DFT results

Compound  Space group  Theory  net magnetization [μ_B/atom]
Cr2Si2O7  C2/m, #12  r2SCAN+U  0.00
sodium iron chromium oxide (NaFeCr2O8)  C2/m, #12  r2SCAN+U  0.00
ZnMo2O4  P1  r2SCAN+U  0.00
RhPtCu  P3m1  DFT (r2SCAN)  0.17
yttrium nickel rhodium phosphide (Y2Ni3RhP4)  P-4m2, #115  DFT (r2SCAN)  0.04
CdCoTeO6  P-31c  r2SCAN+U  0.00
intermetallic Mn6RuPt  P4/mmm, #123  DFT (r2SCAN)  0.94
barium chromium zirconium oxide (Ba3CrZr2O9)  C2/m, #12  r2SCAN+U  0.00